Q: What does rSCAN give for GdInPt4 (F-43m, No. 216) (biaxial ε∥ = +0.75%, (001) plane)?
A: The magnetization M is 1.18 Bohr magnetons per atom.

Q: What does DFT-PBE give for Fe3Ge2SiY3 (P6_3/mmc, No. 194)?
A: The magnetization M is 0.00 Bohr magnetons per atom.

Task: estimate the rev-vdW-DF2 result for a two-dimensional (2D) nanosheet of MoO10V2W (-0.5% equibiaxial in-plane strain).
Answer: magnetization M 0.14 Bohr magnetons per atom

Q: What does DFT-PBEsol give for MnSiW2 (Fm-3m, No. 225) (remark: not the ground state; doubtful)?
A: The magnetization M is 0.41 Bohr magnetons per atom.

Q: What does optB88-vdW give for Co3Fe (Pm-3m, No. 221)?
A: The magnetization M is 1.82 Bohr magnetons per atom.

Q: What does DFT-r2SCAN give for F6FeKTl2 (Fm-3m, No. 225)?
A: The magnetization M is 0.50 Bohr magnetons per atom.

Q: What does DFT (LDA) give for Fe2MnNi5 (C222, No. 21) (biaxial ε∥ = +2%, (001) plane)?
A: The magnetization M is 1.41 Bohr magnetons per atom.

Q: What does DFT-r2SCAN give for As2Cr2MnO10 (Fddd, No. 70)?
A: The magnetization M is 0.60 Bohr magnetons per atom.